Task: estimate the LAK result for La2Mo2C3 (C2/m) (+3% biaxial strain in the (100) plane, other dimensions held).
Answer: theoretical electronic band gap 0.00 eV

Task: estimate the HSE12s result for orthorhombic ordered Ta₁.₅Nb₀.₅Si (Cmcm, no. 63).
Answer: theoretical electronic band gap 0.00 eV

Task: estimate the hybrid DFT (HSE06) result for ZnHfO3 (Amm2).
Answer: theoretical electronic band gap 4.07 eV

As measured, O2 Si1 (phase not stated) has a band gap of 8.95 eV.
Task: estimate the mBJ result for hexagonal O2 Si1 (P6₃22, no. 182).
Answer: theoretical electronic band gap 8.92 eV

Q: What does DFT-PBEsol give for orthorhombic B2 Ga2 Ru3 (Cmmm, no. 65) (+2.4% uniaxial strain parallel to [001])?
A: The theoretical electronic band gap is 0.00 eV.

Q: What does WC give for H-type La₂Si₂O₇ (P1̄, no. 2) (-1.6% uniaxial strain parallel to [010])?
A: The theoretical electronic band gap is 4.74 eV.

Q: What does r2SCAN0 give for tetragonal ordered In₀.₇₅Ga₀.₂₅N (I4̄2m, no. 121)?
A: The theoretical electronic band gap is 1.78 eV.

Q: What does DFT (r2SCAN) give for tetragonal Fe3 Mn1 Te4 (P4̄2m, no. 111)?
A: The theoretical electronic band gap is 0.00 eV.

Q: What does rVV10 give for orthorhombic Ca3 F2 Sn1 (Cmcm, no. 63) (under 1 GPa)?
A: The theoretical electronic band gap is 0.99 eV.

Q: What does HSE12 give for tetragonal Cu2 Ni5 Ti1 (I4/mmm, no. 139) (+1.6% biaxial strain parallel to (001))?
A: The theoretical electronic band gap is 0.00 eV.

Q: What does rev-vdW-DF2 give for SiS2 (Pa-3)?
A: The theoretical electronic band gap is 0.00 eV.

Task: estimate the HSE06@PBE result for monoclinic Al4 As1 Ga2 P5 (Cm, no. 8) (+3% (001) biaxial strain, out-of-plane dimension fixed).
Answer: theoretical electronic band gap 2.13 eV